Simulation summary

MACE-MPA-0+D3(BJ) (machine-learned potential) gives Sn2ZnO3 (tin zinc oxide) (Pmn21) an energy of formation of -1.33 eV/atom.